First-principles data

We ran LAK on a (11-20)-oriented Al2NP surface (P3m1) (film 5.2 angstroms in thickness) and found that its computed energy gap is 2.03 eV.
When Cd2SnO4 (Fd-3m) is calculated with HSE06@PBE, the computed energy gap is 1.68 eV.
When a (101)-oriented copper(II) oxide surface (P4_2/mmc) (film 10.1 angstroms in thickness) is calculated with DFT-PBEsol, the surface formation energy is 0.74 J/m2.
When a (001)-oriented rutile-type magnesium hydride surface (film 12.0 angstroms in thickness) is calculated with DFT-PBE, the surface formation energy is 0.69 J/m2.